DFT results

[RPBE] C at the (11-23)[1-100] symmetric tilt boundary in hexagonal close-packed Ru, with 1.21 solute atoms per square nanometre (remark: the same calculation in r2SCAN missed its lab check): ΔE_seg of the lowest-energy segregation site vs. the most stable bulk Ru site (negative = favourable) = -1.07 eV